Sn2GeSi [No. 122], (110) face, 4.3 Å layer with hydrogen surface passivation / HISS / ionisation energy 5.50 eV
AmOBr, Y at the Am position (Y_Am) in a sheet, with 25% yttrium / mTASK (remark: doubtful) / density of states within about 0.4 eV of the Fermi energy 0.750 states/eV per atom / spin polarisation in the vicinity of the Fermi level 100 %
TiAu2 [No. 139] / AM05 / density of states within about 0.4 eV of the Fermi energy 0.763 states/eV per atom / spin polarisation in the vicinity of the Fermi level 15.96 % / highest spin moment of any atom 0.228 μ_B
MgGa2GeN4 [I-42m], (100) surface, 4.6 Å film / DFT-r2SCAN / surface energy σ 3.23 J/m^2
In2Ga2S3Se [No. 8] / PBEsol+D3+SOC / average electron effective mass 0.15 m₀
HfTa2Cr8Al [No. 156], neutral Ta vacancy (V_Ta) (next to 3 Al, 12 Cr and 1 Ta), periodic cell with 36 atoms / DFT-PBEsol / density of states within about 0.4 eV of the Fermi energy 0.925 states/eV per atom
Hf3ZrCo4 [R-3m], neutral Co vacancy (next to 5 Hf and 3 Zr), 32-atom cell, from the pure elements / DFT-PBEsol / defect formation enthalpy ΔH_f 1.02 eV
HfSnO4 [No. 65] / DFT-PBEsol / bulk modulus B_0 206 GPa
Sc2S3 [No. 167], (10-10) face, 7.4 Å slab / DFT-PBEsol / CBM depth below vacuum 4.64 eV
V4Ru3Co [No. 123], (110) face, 6.3 Å slab / DFT-r2SCAN (remark: doubtful) / surface energy σ 2.62 J/m^2
BaFeP [No. 129] / PET-OMat-S (machine-learned potential) / formation energy per atom -0.75 eV per atom
Ag3Cu [No. 129], (100) face, 5.7 Å slab / DFT-HSE06 / density of states within about 0.2 eV of the Fermi energy 0.245 states/eV per atom